First-principles data

[rVV10] SbPSSe2 [Cm]: formation enthalpy = -0.11 eV per atom
[N12] orthorhombic KCuSe [Cmcm] (remark: doubtful: it includes the strain energy of another functional's geometry): formation enthalpy = -0.60 eV per atom
[DFT-r2SCAN] tetragonal BaPtGa3 [I4mm]: formation enthalpy = -0.71 eV per atom
[DFT-r2SCAN] orthorhombic Ga3AlP2Sb2 [Cmm2]: formation enthalpy = -0.33 eV per atom